Compound	Case	Theory	Remark	Electronic contribution to the reaction energy [eV]	Thermodynamic driving force as ΔG of reaction at 200 °C, each gas at 1 bar [eV]	Thermodynamic driving force as ΔG of reaction at 300 °C, each gas at 1 bar [eV]	Thermodynamic driving force as ΔG of reaction at 400 °C, each gas at 1 bar [eV]
reaction Ir(cod)Cp(g) + 13 HCOOH(g) → Ir(s) + 26 CO(g) + 43/2 H2(g)	cod: 1,5-cyclooctadiene	RPBE//rev-vdW-DF2	this method missed its lab check, putting depositions too far uphill	26.73	-1.31	-5.99	-10.70
the reaction MoF5(g) + 5/6 B2H6(g) → Mo(s) + 5/3 BF3(g) + 5/2 H2(g)	-	RPBE//rev-vdW-DF2	this method missed its lab check, putting depositions too far uphill	-4.04	-5.40	-5.63	-5.87
reaction 7 Al(C2H5)3(g) + TiF4(g) → Al3Ti(s) + 4 Al(C2H5)2F(g) + 13 C2H4(g) + 13/2 H2(g)	-	r2SCAN+rVV10//rev-vdW-DF2	this method missed its lab check, putting depositions too far uphill	11.31	-0.09	-2.09	-4.08
the reaction TiCpCl3(g) + 7/2 SiH4(g) → TiSi2(s) + 3/2 SiCl2(g) + 5/2 C2H4(g) + 9/2 H2(g)	-	rev-vdW-DF2	this method missed its lab check, putting depositions too far uphill	2.36	-0.13	-0.66	-1.19
reaction Ni(iPr-dad)2(g) + 4 SiH3Cl(g) → NiSi2(s) + 4 CH3C(CH2)NH2(g) + 2 SiCl2(g) + 2 C2H4(g) + 4 H2(g)	iPr-dad: 1,4-diisopropyl-1,4-diazabutadiene	r2SCAN+rVV10//rev-vdW-DF2	this method missed its lab check, putting depositions too far uphill	3.82	-1.69	-2.79	-3.89
reaction RuCl2(CO)3(g) + 3/2 O2(g) → Ru(s) + 3 CO2(g) + Cl2(g)	-	rev-vdW-DF2	this method missed its lab check, putting depositions too far uphill	-5.63	-6.20	-6.33	-6.45
reaction RuH2(PF3)4(g) + SiCl4(g) + H2(g) → RuSi(s) + 4 PF3(g) + 4 HCl(g)	-	rev-vdW-DF2	this method missed its lab check, putting depositions too far uphill	3.89	-0.07	-0.84	-1.59
reaction Rh(EtCp)(cod)(g) + 9/4 CH3CH2OH(g) → Rh(s) + 9/4 CH2CO(g) + 15/2 C2H4(g)	cod: 1,5-cyclooctadiene	optB88-vdW//rev-vdW-DF2	this method missed its lab check, putting depositions too far uphill	7.18	0.94	-0.20	-1.33
the reaction 15 Ni2Si(s) + Ni(iPr-dad)2(g) → Ni31Si12(s) + Si3N4(s) + 8 C(s) + 8 CH4(g)	iPr-dad: 1,4-diisopropyl-1,4-diazabutadiene	r2SCAN+rVV10//rev-vdW-DF2	this method missed its lab check, putting depositions too far uphill	-10.13	-14.93	-15.79	-16.63
reaction 1/2 Co2(CO)8(g) → Co(s) + 4 CO(g)	-	r2SCAN+rVV10//rev-vdW-DF2	this method missed its lab check, putting depositions too far uphill	3.19	0.53	0.03	-0.47
the reaction 2 Ru(tmm)(CO)3(g) + 3 SiH4(g) → Ru2Si3(s) + 4 C2H2(g) + 6 CO(g) + 8 H2(g)	tmm: trimethylenemethane	RPBE//rev-vdW-DF2	this method missed its lab check, putting depositions too far uphill	9.87	0.19	-1.57	-3.35
reaction RuF5(g) + 7 [Al(CH3)2Cl]2(g) → RuAl2(s) + 5 Al(CH3)2F(g) + 7 Al(CH3)Cl2(g) + 11 CH3(g)	-	RPBE//rev-vdW-DF2	this method missed its lab check, putting depositions too far uphill	13.15	0.47	-1.86	-4.17
net ALD reaction TaF$_5$(g) + 13/4 SiH$_3$CH$_3$(g) → TaSi$_2$(s) + 13/4 CH$_4$(g) + 13/4 H$_2$(g) + 5/4 SiF$_4$(g)	-	rev-vdW-DF2	this method missed its lab check, putting depositions too far uphill	-3.70	-5.05	-5.34	-5.63
the reaction 2 Ni(Me-amd)2(g) + SiH2Cl2(g) → Ni2Si(s) + 3 HMe-amd(g) + CH3NCCH2(g) + HCN(g) + 2 HCl(g)	HMe-amd: N,N'-dimethylacetamidine, Me-amd: N,N'-dimethylacetamidinate	optB88-vdW//rev-vdW-DF2	this method missed its lab check, putting depositions too far uphill	1.23	-1.81	-2.41	-3.00
reaction 3 Ir(acac)(CO)2(g) + 5 SiH3CH3(g) → Ir3Si5(s) + 3 CH3C(O)CHCCH2(g) + C2H4(g) + 9 CO(g) + 29/2 H2(g)	acac: acetylacetonate	RPBE//rev-vdW-DF2	this method missed its lab check, putting depositions too far uphill	12.60	-1.98	-4.51	-7.07
reaction CoCp(CO)2(g) + 4 SiH3Cl(g) → CoSi2(s) + 2 SiCl2(g) + 5/2 C2H2(g) + 2 CO(g) + 6 H2(g)	-	rev-vdW-DF2	this method missed its lab check, putting depositions too far uphill	7.84	2.45	1.46	0.46
reaction Ru(Me-amd)2(CO)2(g) + 6 Al(C2H5)3(g) → RuAl6(s) + 2 CH3CHNCH3(g) + 13 C2H4(g) + 6 C2H6(g) + 2 CO(g) + 2 NH3(g)	Me-amd: N,N'-dimethylacetamidinate	rev-vdW-DF2	this method missed its lab check, putting depositions too far uphill	5.50	-6.69	-9.03	-11.32
reaction Ir(EtCp)(cod)(g) + AlI3(g) + 9/2 H2(g) → IrAl(s) + 15/2 C2H4(g) + 3/2 I2(g)	cod: 1,5-cyclooctadiene	RPBE//rev-vdW-DF2	this method missed its lab check, putting depositions too far uphill	1.46	-1.07	-1.66	-2.23